| compound | symmetry | system | experiment | method | remark | result |
|---|---|---|---|---|---|---|
| BiAgBaSe3 | P21/m | - | - | HISS | - | calculated bandgap 1.79 eV |
| Mn4YBaP4 | P4/mmm | substitutional Se impurity at the P site (4-fold site), on 1 of 16 sublattice sites | - | PBEsol+DMFT | - | largest local d moment surviving at long times in the paramagnet 2.422 Bohr magnetons; largest equal-time local magnetic moment of any d shell 2.890 Bohr magnetons |
| SnMg4Sr2Ge3 | P-4m2 | neutral missing Ge atom (5-fold site), 30-atom simulation cell, with respect to the elemental phases | - | BEEF-vdW | doubtful: it includes the strain energy of another functional's geometry | energy of formation 1.98 eV |
| Rh3Ru (1 0 0) | I4/mmm | film 9.4 angstroms in thickness | - | HSE | doubtful | DOS near EF (about ±0.2 eV) 0.879 states/eV per atom |
| thallium fluoride (0 1 0) | Pmmn | film 17.8 angstroms in thickness | - | HSE | - | calculated minimum vertical band gap 4.623 eV |
| Mo6VTi | P4/mmm | - | - | HSE | - | DOS near EF (about ±0.4 eV) 0.501 states/eV per atom |
| Na3HoCl6 | P21/c | - | - | HLE17 | - | largest on-site spin moment 3.654 Bohr magnetons |
| Ti2ZrSe6 | - | free-standing 2D crystal | - | AM05 | - | calculated energy of the lowest unoccupied state relative to the highest occupied state 0.000 eV |
| akimotoite (magnesium metasilicate) | R-3 | substitutional Pb impurity at the Si site, on 1 of 8 sublattice sites | undoped MgSiO3 (enstatite, Pbca): band gap = 8.8 eV (300 K, normal-incidence specular reflectance) | r²SCAN+rVV10 | - | calculated maximum bandgap in the neighbourhood of the Fermi energy 3.949 eV; calculated energy of the lowest unoccupied state relative to the highest occupied state 3.949 eV |
| silver gallium telluride | P-4m2 | substitutional Mg impurity at the Ag site, on 1 of 8 sublattice sites | - | HSE | - | substitutional energy -0.71 eV |
| Ge2Sb4Se3Te5 | R3m | - | - | optB88-vdW | doubtful: it includes the strain energy of another functional's geometry | E_f -0.18 eV per atom |
| La6NO5 (0 1 0) | C2/m | film 16.3 angstroms in thickness | - | r²SCAN | - | DOS near EF (about ±0.2 eV) 0.569 states/eV per atom |
| Ag3Au2La3 | P31m | substitutional Cu impurity at the Au site, on 1 of 6 sublattice sites | - | PET-OMAD-S (machine-learned potential) | - | substitutional energy 1.25 eV |
| thallium triiodide (0 1 0) | Pnma | film 12.4 angstroms in thickness | - | HSE | - | CBM depth below vacuum 4.04 eV |
| TaNi4Ga | C2/m | (100) surface, 8.5 Å film | - | HSE | doubtful: the k-mesh, or the interpolation on it, may be too coarse | WF 4.69 eV |
| Pb3CdSn2S6 | P-1 | - | - | PBE0+SOC | doubtful: the k-points may have missed a band edge, or a crossing of bands | calculated maximum bandgap in the neighbourhood of the Fermi energy 1.092 eV; calculated energy of the lowest unoccupied state relative to the highest occupied state 1.092 eV |
| CdPb3S2Se2 | R-3m | substitutional Ag impurity at the Cd site, on 1 of 4 sublattice sites | - | HSE | - | calculated maximum bandgap in the neighbourhood of the Fermi energy 0.908 eV; calculated energy of the lowest unoccupied state relative to the highest occupied state 0.000 eV |
| Zr2N2O | I4/mmm | neutral Zr interstitial, 25-atom cell, from the pure elements | - | DFT-LDA | doubtful: it includes the strain energy of another functional's geometry | energy of formation 1.26 eV |
| γ-tellurium dioxide (1 0 0) | - | film 4.3 angstroms in thickness | - | r²SCAN+D4 | - | surface energy σ 0.28 J/m^2 |
| La3YO6 | P-6m2 | neutral Y-on-La antisite (site 2 of 3), 30-atom cell | - | HSE | - | calculated maximum bandgap in the neighbourhood of the Fermi energy 2.916 eV; calculated energy of the lowest unoccupied state relative to the highest occupied state 2.916 eV |
| LiNaTe (1 0 0) | P4/nmm | film 6.7 angstroms in thickness | - | r²SCAN | - | IP 4.76 eV |
| CoV2BaO8 (10-10) | P-3 | film 13.4 angstroms in thickness | - | HSE | - | calculated bandgap 2.47 eV |
| NiSr2Ge2 (0 1 0) | C2/m | film 8.6 angstroms in thickness | - | PET-OMAD-S (machine-learned potential) | - | surface energy σ 0.84 J/m^2 |
| Co10Ni3Pt3 | Imm2 | - | - | N12 | doubtful: it includes the strain energy of another functional's geometry | E_f -0.02 eV per atom |